Simulation summary

With r²SCAN+rVV10, we obtain for Cr2S2IBr (space group Pmm2) a max. phonon frequency of 369 cm-1, a mean vibrational frequency of 204 cm-1, a θ_D (from mean phonon frequency) of 391 K, a largest gap in the phonon spectrum of 16 cm-1, a zero-point vibrational energy (ZPVE) of 37.9 meV/atom and a specific heat at constant volume at 298 K of 0.363 J g⁻¹ K⁻¹.
With PBEsol on HSE06 bands, we obtain for electrons in A-type Y2O3 (space group P-3m1) a m*_cond ∥ a at room temperature of 0.75 m_e and a c-axis conductivity mass at room temperature of 1.0 m_e.
With r²SCAN+U+rVV10, we obtain for CsW3Cl9 (space group P-3) a phonon free energy at 50 K of 32 meV/atom, a phonon free energy at 100 K of 28 meV/atom, a phonon free energy at 200 K of 7 meV/atom, a phonon free energy at 298 K of -24 meV/atom, a phonon free energy at 600 K of -162 meV/atom and a phonon free energy at 1000 K of -403 meV/atom.
With r²SCAN+rVV10, we obtain for triclinic C3H5N9 (space group P-1, triclinic) a mean C on-site force constant of 862 N/m, a mean H on-site force constant of 235 N/m and a mean N on-site force constant of 675 N/m.
With r²SCAN with spin–orbit coupling, we obtain for electrons in BaCaMgAs2 (space group Cmc21) (remark: The undoped crystal's own electrons and holes change the coefficient by 10 μV/K or more up to 10¹⁸ per cm³ at 900 K, and the second set's often at heavier doping and lower temperature too. Those values hang on the gap, and on giving electrons and holes the same relaxation time. r2SCAN usually makes a gap too narrow. HSE06 gives these bands a gap of 1.19 eV) a thermoelectric power (TEP) at room temperature with doping of 1e+18 per cubic centimetre of -396 μV K⁻¹, a thermoelectric power (TEP) at room temperature with doping of 1e+19 per cubic centimetre of -206 μV K⁻¹, a thermoelectric power (TEP) at room temperature with doping of 1e+20 per cubic centimetre of -67 μV K⁻¹ and a thermoelectric power (TEP) at room temperature with doping of 1e+21 per cubic centimetre of -32 μV K⁻¹.
With r²SCAN with spin–orbit coupling, we obtain for rhombohedral Sn3As2Te2S4 (space group R-3m, rhombohedral) (remark: The undoped crystal's own electrons and holes change the coefficient by 10 μV/K or more up to 10¹⁸ per cm³ at 300 K, up to 10¹⁹ at 600 K and up to 10²⁰ at 900 K, and the second set's often at heavier doping and lower temperature too. Those values hang on the gap, and on giving electrons and holes the same relaxation time. r2SCAN usually makes a gap too narrow. HSE06 gives these bands a gap of 0.18 eV) an intrinsic a-axis thermopower at room temperature of 159 μV K⁻¹, an intrinsic a-axis thermopower at 600 K of 81 μV K⁻¹ and an intrinsic a-axis thermopower at 900 K of 46 μV K⁻¹.
With r2SCAN meta-GGA, we obtain for triclinic Ba2P2TeO9 (space group P-1, triclinic) a frequency of the strongest IR mode of 816 cm-1, a highest infrared intensity among the vibrational modes of 1331 km/mol, a total infrared absorption intensity of 10508 km/mol and a highest polar LO phonon frequency of 1173 cm-1.
With r2SCAN meta-GGA, we obtain for SrTb2S4 (space group Pnma) (remark: without LO-TO splitting) an ω_max(Γ) of 346 cm-1.
With r2SCAN meta-GGA, we obtain for orthorhombic Re4GdSi2 (space group Pnnm, orthorhombic) a one-dimensional rms displacement of Gd atoms at 298 K of 0.066 Å, a one-dimensional rms displacement of Re atoms at 298 K of 0.052 Å and a one-dimensional rms displacement of Si atoms at 298 K of 0.062 Å.
Calculations on Zr5Te4 (space group I4/m) with r2SCAN meta-GGA yield a thermal expansion coefficient along the a axis at room temperature of 9.8 ppm/K, an α_b (300 K) of 9.8 ppm/K and an α_c(300 K) of 13.0 ppm/K.
Calculations on monoclinic MnMgGe2O6 (space group C2/c, monoclinic) with r²SCAN+U yield a one-dimensional rms displacement of Mg atoms at 0 K of 0.050 Å, a one-dimensional rms displacement of Mn atoms at 0 K of 0.044 Å, a one-dimensional rms displacement of Ge atoms at 0 K of 0.035 Å and a one-dimensional rms displacement of O atoms at 0 K of 0.055 Å.
With r2SCAN meta-GGA, we obtain for X2-Lu2SiO5 (space group C2/c) (at 300 K) a cutoff frequency for 50% of the phonon heat transport of 47 cm-1 and a cutoff frequency for 90% of the phonon heat transport of 143 cm-1.
With r2SCAN meta-GGA, we obtain for tetragonal MnKP (space group P4/nmm, tetragonal) (at 300 K) a phonon thermal conductivity along the a axis of 11 W/m·K, a κ_L,b of 11 W/m·K and a lattice part of the thermal conductivity along c of 2.1 W/m·K.
With r²SCAN+rVV10, we obtain for triclinic C8H10FeO4 (space group P-1, triclinic) an average frequency weighted by the Fe partial VDOS of 217 cm-1, an average frequency weighted by the H partial VDOS of 1692 cm-1, an average frequency weighted by the C partial VDOS of 879 cm-1 and an average frequency weighted by the O partial VDOS of 506 cm-1.
With r2SCAN meta-GGA, we obtain for orthorhombic MgCs2H4 (space group Pnma, orthorhombic) a H rms displacement from equilibrium along a, ⟨u_a²⟩^(1/2), at 298 K of 0.233 Å, a u_rms(H) along b at 298 K of 0.256 Å and a root-mean-square displacement of hydrogen along the c axis at 298 K of 0.260 Å.
With r²SCAN and HSE06, we obtain for tetragonal iron thiogallate (space group I-42m, tetragonal) an elastic modulus c11 of 75.2 GPa, an elastic modulus c12 of 48.9 GPa, an elastic modulus c13 of 32.2 GPa, an elastic modulus c33 of 74.0 GPa, an elastic modulus c44 of 36.8 GPa and an elastic modulus c66 of 54.1 GPa.
Calculations on orthorhombic PtCuO2 (space group Pmna, orthorhombic) with r²SCAN and HSE06 yield a static dielectric constant ε_0 of 9.9.
With r2SCAN meta-GGA, we obtain for orthorhombic CoDyC2 (space group Amm2, orthorhombic) a T_c (μ* = 0.10, no 4f moments) of 0.00 K and a T_c (μ* = 0.16, no 4f moments) of 0.00 K.
With r2SCAN meta-GGA, we obtain for rhombohedral lanthanum oxide (space group R-3c, rhombohedral) a max. phonon frequency of 546 cm-1, a highest zone-centre LO frequency of 546 cm-1, a mean vibrational frequency of 244 cm-1, a θ_D (from mean phonon frequency) of 469 K, a largest gap in the phonon spectrum of 0 cm-1 and a zero-point vibrational energy (ZPVE) of 45.5 meV/atom. In the lab, La2O3 (P-3m1) shows a Debye temperature of 433 K.
Calculations on YScO2Te (space group P21/m) with r²SCAN with spin–orbit coupling yield an intrinsic electron or hole concentration at 900 K of 9.4e+15 per cm³.
Calculations on orthorhombic Mg6Ge2Si (space group Immm, orthorhombic) with HSE06 with spin–orbit coupling yield an intrinsic a-axis thermopower at room temperature of -193 μV K⁻¹, an intrinsic a-axis thermopower at 600 K of -79 μV K⁻¹, an intrinsic a-axis thermopower at 900 K of -48 μV K⁻¹, an intrinsic Seebeck coefficient along the b axis at room temperature of -226 μV K⁻¹, an intrinsic Seebeck coefficient along the b axis at 600 K of -79 μV K⁻¹ and an intrinsic Seebeck coefficient along the b axis at 900 K of -48 μV K⁻¹.
With r2SCAN meta-GGA, we obtain for monoclinic PdSrBaO3 (space group C2/m, monoclinic) an energy above hull (E_hull) of 3 meV/atom, an E_coh per atom of 4.98 eV atom⁻¹ and a crystal density of 6.45 g/cm³.
Calculations on tetragonal lead(IV) sulfide (space group I4/mcm, tetragonal) with r2SCAN meta-GGA yield a closest S–S contact distance of 2.08 Å and a minimum Pb–S interatomic distance of 3.10 Å.
Calculations on orthorhombic MgSrBaSbP (space group Cmc21, orthorhombic) (at 600 K) with r²SCAN+rVV10 yield a third-order force as a percentage of the second-order force for classical thermal displacements of 26, a four-phonon percentage of the total scattering rate of heat-carrying phonons of 9 and a percentage contribution of tunneling to thermal conductivity of 8.